Calculated properties

- BeCdSn$_2$SbAs$_3$ (No. 8), (001) biaxial strain, ε = -1.2%: r²SCAN distance from Sb to its farthest first-shell neighbor 2.442 Å, strain component in the direction normal to (001) 1.247 %
- GeSi$_2$ (No. 74), pressure: 6 GPa: PBEsol calculated smallest valence-to-conduction band gap at the same k-point 0.745 eV